Calculated properties

Q: What does DFT-r2SCAN give for NbP (Fm-3m) (remark: doubtful: it includes the strain energy of another functional's geometry)?
A: The E_form is -0.71 eV per atom.

Task: estimate the DFT-PBEsol result for a freestanding sheet of InBiPBr (+1% biaxial strain in its plane).
Answer: theoretical E_gap 0.00 eV

Q: What does PET-MAD-S 1.6 (machine-learned potential) give for orthorhombic Li2Pt5Zn5 (Cmm2)?
A: The G_VRH is 45.79 GPa and the isotropic Young's modulus in the Voigt–Reuss–Hill (VRH) scheme is 120.3 GPa.

Q: What does DFT-PBE give for rhombohedral MgGeSSe (R3m)?
A: The softest optical mode frequency at q = 0 (negative if unstable) is 65.32 cm^-1.